Calculated properties

hydroxylated wurtzite ZnO(0001) surface with 5.6 OH per nm² in bridge sites, C atom (in C6H6N; bonded to H and 2 C; one of 5 alike) of the adsorbed product of the step OH* + aniline → NHPh* + H2O, coverage 0.92 per nm²
functional: r2SCAN ΔSCF on r2SCAN+rVV10 geometries
remark: the slab has an unscreened polarization field; the slab's own field lowers the top's lines by roughly 0.2 eV against the substrate's; the product may have lower forms
core-level C 1s binding energy (from the vacuum level of the adsorbate-free surface, calibrated to one measured line): 287.44 eV

CH$_4$ on the 0.5 ML threefold-O (2×1) precovered W(110) surface, coverage 0.88 per nm², intact
functional: r2SCAN+rVV10
deformation energy of the surface: 0.00 eV
deformation energy of the adsorbate: 0.00 eV
interaction energy of the deformed adsorbate and surface: -0.20 eV
nonlocal dispersion term of the adsorption energy: -0.13 eV
zero-point energy change on adsorption: 0.02 eV
highest harmonic wavenumber of the adsorbate: 3135 cm-1

pair of neutral Cl and Pb atoms in vacuum, lowest electronic state found, head-on collision, by centre-of-mass energy
functional: scalar-relativistic r2SCAN
remark: not checked against measurements
distance of closest approach (at 300 eV): 0.867 Å
distance of closest approach (at 1000 eV): 0.624 Å
distance of closest approach (at 3000 eV): 0.4355 Å

amorphous SiO$_2$ with 4.1×10¹⁴ OH/cm², reaction O-H* + O-SiH2(NEt2)* → (O)2SiH2* + HNEt2 (later ligand exchange; following O-H* + SiH2(NEt2)2 → O-SiH2(NEt2)* + HNEt2; the grafted Si is bonded to one O of the surface), 1.45 nm² cell
functional: transition-state theory on r2SCAN+rVV10
remark: this method missed its lab check on barriers; may be largely strain; one patch of a glass that a learned potential made
log10 of the rate constant of crossing the barrier in s⁻¹ (100 °C): 5.5
log10 of the rate constant of crossing the barrier in s⁻¹ (200 °C): 7.0
log10 of the rate constant of crossing the barrier in s⁻¹ (300 °C): 7.9
log10 of the rate constant of crossing the barrier in s⁻¹ (400 °C): 8.5

gas-phase reaction Ti(OMe)4 + NH3 → Ti(NH2)(OMe)3 + MeOH
functional: ωB97M-V//PBE0-D3(BJ)
remark: not checked against measurements
reaction enthalpy at 298 K: 64.4 kJ/mol
Gibbs energy of reaction at 298 K and 1 bar: 59 kJ/mol
Gibbs energy of reaction at 500 K and 1 bar: 53 kJ/mol
Gibbs energy of reaction at 700 K and 1 bar: 46 kJ/mol

pseudomorphic Pt/Au(100)
functional: rev-vdW-DF2
remark: the same calculation in r2SCAN+rVV10 missed its lab check on wetting
energy per atom to add monolayer 1 from the unstrained bulk metal (negative if it wets): 0.72 eV
energy per atom to add monolayer 2 from the unstrained bulk metal: 0.03 eV
energy per atom to add monolayer 3 from the unstrained bulk metal: -0.02 eV
change in surface energy from the first monolayer, against the bulk metal: 1.36 J/m²
energy per atom to bury the first monolayer under the substrate's top layer: -0.52 eV

hafnium monosilicide (space group #62), (101) face, outer planes as cut: Si/HfSi/Hf/Hf at depths of 0.0/0.4/1.5/1.9 Å, axes: 6.9 × 3.8 × 5.2 Å
functional: r2SCAN+rVV10//rev-vdW-DF2
remark: not checked against measurements
work function: 4.75 eV

gaseous RuMe(CO), name: carbonyl(methyl)ruthenium
functional: B2GP-PLYP-D3(BJ)//ωB97X-D3(BJ)
remark: not checked against measurements; a ground state's spin is unsure
adiabatic electron affinity: 1.22 eV
anion vertical detachment energy: 2.10 eV

rearranged configuration of clean monoclinic HfO$_2$(001) after HF adsorption at 8.5 molecules/nm², 1.05 nm² cell
functional: r2SCAN+rVV10
remark: a rebuilt layer, which a real surface needn't reach
mean Bader charge before the modification (surface O bonded to 1 H of the added atoms): -1.27 e
mean Bader charge after the modification (surface O bonded to 1 H of the added atoms): -1.28 e
mean length of the intact back bonds to Hf before the modification (surface O bonded to 1 H of the added atoms): 1.955 Å
mean length of the intact back bonds to Hf after the modification (surface O bonded to 1 H of the added atoms): 2.089 Å

germanium-doped tetragonal-phase Hf$_{0.5}$Zr$_{0.5}$O$_2$ (P42/nmc), doping level 25% of cation sites, stress-free, one quasi-random Hf12Zr12Ge8O64 cell
functional: HSE06 on r2SCAN+rVV10 geometries
remark: the same calculation in r2SCAN+rVV10 missed its lab check; the monoclinic phase is strongly distorted; the tetragonal cell is distorted, and is tetragonal only on average
energy relative to the monoclinic phase: 6.0 meV per formula unit

pair of neutral Al and Se atoms in vacuum, lowest electronic state found, relative to the separate atoms
functional: scalar-relativistic Hartree-Fock
remark: not checked against measurements
interaction energy (0.2 Å apart): 8436.2 eV
interaction energy (0.25 Å apart): 5287.8 eV
interaction energy (0.3 Å apart): 3455.4 eV
interaction energy (0.35 Å apart): 2339.3 eV
interaction energy (0.4 Å apart): 1646.8 eV
interaction energy (0.45 Å apart): 1203.1 eV

interfacial Ta at coincident Cu(111)/Ru(0001), one solute atom per 0.72 nm², matched at 13:12 surface cells, rotated by 16.1°, Ru strained by -2.7% and -2.7%
functional: RPBE
remark: not checked against measurements; an idealized interface, with no sites tried inside the Ru
segregation energy from a substitutional site in bulk Cu (negative if bound) (most stable site): -1.30 eV

clean Ru(0001) surface, surface Ru atom (bonded to 9 Ru, and to Cl and Si of the adsorbate; level with the adsorbate-free surface's top heavy atom) beside reacted SiH2Cl2 (split into Cl2Si (on Ru) and 2 × H (on Ru)), coverage 0.99 per nm²
functional: r2SCAN+rVV10
remark: other products may be lower
shortest bond length Ru-Ru: 2.59 Å
longest bond length Ru-Ru: 2.77 Å
bond length Ru-Cl (to the adsorbate): 2.52 Å
bond length Ru-Si (to the adsorbate): 2.76 Å

a-In-Ga-Zn-O (In:Ga:Zn = 1:3:6) containing an F_i defect, at a site where it rests at charge -1 as a fluoride ion, with F bonded to Zn at 1.97 Å, Zn at 2.23 Å, In at 2.27 Å, Fermi level at the conduction band minimum, against ½F2
functional: HSE06 hybrid DFT
remark: a learned potential made the glass; not checked against measurements; one site in one model
formation energy (charge -1): -3.05 eV

hcp Ru(0001) / D022 Al3Ta(112) junction, listed from the bottom up, matched at 13:3 surface cells, strained by up to 2%, each crystal's close-packed rows turned from the last one's by 21°
functional: DFT (PBEsol)
remark: the same calculation in r2SCAN missed its lab check; an idealized interface
work of adhesion (between the lower Ru and the upper Al3Ta): 4.35 J/m²

P2* on Rh(111)
functional: RPBE//rev-vdW-DF2
remark: the same calculation in rev-vdW-DF2 missed its lab check; a pose with a barely broken bond is lower; some starts fell apart, so it may be short-lived
formation energy (against PH3(g) and H2(g)): -2.68 eV

cubic gallium monoarsenide, carbon on the gallium site (C$_{\mathrm{Ga}}$), with the pure elements as reservoirs
functional: HSE06 hybrid DFT
remark: not checked against measurements
formation energy with Fermi level in mid gap: 4.94 eV
most stable charge with Fermi level in mid gap: 1 e
formation energy with Fermi level at valence band top (charge +1): 4.27 eV
formation energy with Fermi level at valence band top (charge 0): 5.32 eV

amorphous Al$_2$O$_3$ with 7.2 OH per 100 Å² of surface, inhibitor layer of FC6H4NH2 (bound by FC6H4NH2 + OH* → C6H5NF* + H2O), 1.11 nm² cell
functional: optB88-vdW//r2SCAN+rVV10
remark: r2SCAN+rVV10 missed its lab check on layers' densities and losses; one patch of a glass that a learned potential made; the slab has a lower form
reaction energy per added molecule (from 0 to 0.9 per nm²): -0.10 eV
reaction energy per added molecule (from 0.9 to 1.8 per nm²): -0.11 eV
reaction energy per added molecule (from 1.8 to 2.7 per nm²): 0.07 eV

silicon (amorphous, hydrogenated, 10 at.% H, cell formula H$_{12}$Si$_{108}$), reaction Si-Si + H2 → Si-H + H-Si of one molecule with one Si-Si bond, at one 2.34 Å bond picked for a low transition state, with the attacked Si bonded to 4 Si, and the leaving Si to 4 Si at angles of 93°, 104° and 139° to the bond
functional: r2SCAN+rVV10
remark: barely checked against measurements; a learned potential made the glass; other bonds change too; probably about 0.2 eV too low, to judge by coupled cluster on molecules; the highest of 3 saddles
activation barrier (from the molecule's lowest state beside the bond): 0.64 eV

gas-phase reaction MoMe6 + NH3 → MoMe5(NH2) + CH4
functional: transition-state theory on ωB97M-V//PBE0-D3(BJ)
remark: not checked against measurements; the barrier from the reactants' complex may be much higher
log10 of the rate per molecule in s⁻¹ under 100 Pa of the co-reactant (200 °C): -6.8
log10 of the rate per molecule in s⁻¹ under 100 Pa of the co-reactant (300 °C): -5.3
log10 of the rate per molecule in s⁻¹ under 100 Pa of the co-reactant (400 °C): -4.1

the gas-phase reaction CoBr2 + H2 → CoHBr + HBr
functional: ωB97M-V//PBE0-D3(BJ)
remark: not checked against measurements
reaction enthalpy at 298 K: 156.4 kJ/mol
Gibbs energy of reaction at 298 K and 1 bar: 146 kJ/mol
Gibbs energy of reaction at 500 K and 1 bar: 138 kJ/mol
Gibbs energy of reaction at 700 K and 1 bar: 130 kJ/mol

Si(100)-(2×1) with two Cl per dimer, one on each dimer atom, reaction SiH4 → SiH3* + H* (opening one of the surface's Si-Si bonds), 1.18 nm² cell, gas at 10 Pa
functional: transition-state theory on rev-vdW-DF2//r2SCAN+rVV10
remark: this method missed its lab check on sticking probabilities; with estimated vibrations
log10 of the rate constant of the reaction from the adsorbed state in s⁻¹ (250 °C): -10.7

aqueous conversion of [Ti(OH)$_4$(H$_2$O)$_2$] and C$_3$H$_7$NO$_3$ into [Ti(C$_3$H$_6$NO$_3$)(OH)$_3$(H$_2$O)] with elimination of 2 H$_2$O, ligand, in any protonation state: L-serinate
functional: DLPNO-CCSD(T)/CBS//B3LYP-D4 plus ωB97M-V/SMD solvation with no outer waters
remark: not checked against measurements, and ωB97M-V/SMD's mean absolute error on binding constants is 8.1 log units
log10 of the equilibrium constant at 25 °C: 9.3

gaseous Ga(NH3), name: amminegallium
functional: ωB97M-V//ωB97X-D3(BJ)
remark: not checked against measurements
vertical ionization energy: 4.91 eV
adiabatic ionization energy: 4.92 eV
adiabatic electron affinity (the anion is in loosely held pieces): 0.04 eV
anion vertical detachment energy (the anion is in loosely held pieces): 0.35 eV